DFT results

| compound | symmetry | case | functional | remark | me* [m0] | experiment |
|---|---|---|---|---|---|---|
| tetragonal TlS | I4/mcm, No. 140 | lattice fixed to that of TlSe | DFT (PBEsol) | - | 0.30 | unstrained TlS (tetragonal, I4/mcm): electron mass 0.07 m_e |
| tetragonal NaLaTi2O6 | P4/mmm, No. 123 | - | PBEsol+U | doubtful | 0.68 | - |
| monoclinic CuAlTe2 | Pm, No. 6 | - | TASK | - | 0.48 | - |
| Na2AgBiS4 | P4/n | P-4 order with 33% unlike pairs | mBJ | doubtful | 0.74 | - |
| tetragonal Na4NpO5 | I4/m, No. 87 | - | DFT (PBEsol) | doubtful | 4.12 | - |
| triclinic H3CdSI3 | P1, No. 1 | - | DFT-LDA | - | 0.25 | - |
| monoclinic Al7P2Bi3Sb2 | Cm, No. 8 | - | OFR2 | - | 0.10 | - |
| monoclinic Y2ZnMnO6 | C2/m, No. 12 | moments aligned ferromagnetically | DFT (PBEsol) | doubtful | 1.55 | - |
| Te2SeSO8 | Cm | -0.5% uniaxial strain along [010] | DFT (PBEsol) | - | 0.53 | - |
| KRhSe2 | R-3m | - | MVS | - | 0.38 | - |
| monoclinic C12H12S4 | P2_1/c, No. 14 | under 4 GPa | r2SCAN+D4 | - | 5.63 | - |
| triclinic C6Al2Cl10N2S4 | P-1, No. 2 | - | r2SCAN+D4 | doubtful | 2.15 | - |